Simulation summary

Task: estimate the WC result for the (0001) surface of MnFe4 [R-3m] (12.1 Å film) (remark: doubtful: it includes the strain energy of another functional's geometry).
Answer: surface energy 3.44 J/m2

Q: What does HSEsol give for Mg_Sn (q = 0) in SnZn2Mg3 [P4/mmm, tetragonal] (54 atoms/cell)?
A: The density of states within about 0.4 eV of the Fermi level is 0.310 states/eV per atom.

Task: estimate the hybrid DFT (HSE06) result for the (11-20) surface of Hg4ZnSe2Te3 [R3m] (6.6 Å film) (remark: doubtful: it includes the strain energy of another functional's geometry).
Answer: surface energy 0.13 J/m2

Q: What does DFT (r2SCAN) give for the (100) surface of RbCuO2 [C2/c] (6.4 Å film)?
A: The calculated band gap is 1.31 eV.

Q: What does DFT-PBEsol give for F_N in c-Zr3N4 (1 out of 16)?
A: The substitution energy is -0.94 eV.

Q: What does DFT (r2SCAN) give for the (100) surface of B11 TiAu [P4/nmm] (8.3 Å film)?
A: The density of states within about 0.2 eV of the Fermi level is 0.983 states/eV per atom.

Q: What does PBEsol+D3 give for the ordered ZnS0.25Te0.75(100) surface [I-42m, tetragonal] (11.8-Å-thick slab)?
A: The ionization energy is 4.70 eV.

Q: What does DFT (LDA) give for AuK4Br2Cl [P2/m, monoclinic]?
A: The mean electron mass is 0.64 m_e.

Task: estimate the r²SCAN+SOC result for TaHf2S4Se2 [C2/m, monoclinic].
Answer: calculated band gap 0.00 eV

Q: What does DFT-PBEsol give for Hf_Cd in chalcopyrite CdSiAs2 (1 out of 10)?
A: The net spin moment of the cell is 1.926 μB and the largest spin moment on one atom is 0.576 μB.

Q: What does DFT-PBEsol give for the InPd4Y5(101) surface [P4/mmm, tetragonal] (6.9-Å-thick slab)?
A: The density of states within about 0.2 eV of the Fermi level is 0.731 states/eV per atom.

Q: What does DFT (r2SCAN) give for the Zn2Mg(001) surface [C2/c, monoclinic] (7.2-Å-thick slab)?
A: The surface energy is 0.53 J/m2.